First-principles data

DFT-PBE gives an atomically thin sheet of Tl$_4$H$_3$F (remark: doubtful: the cell and its end members may not have kept one structure) a mixing energy relative to isostructural TlF and TlH sheets of 5.483 meV/atom.